IrTaNb<sub>2</sub>O<sub>8</sub> [Imm2, #44] by MS1 -> density of states within about 0.4 eV of the Fermi level 0.290 states/eV per atom
FeIrScB<sub>2</sub> [I-4m2, #119] by r²SCAN -> net magnetic moment 0.46 μB/atom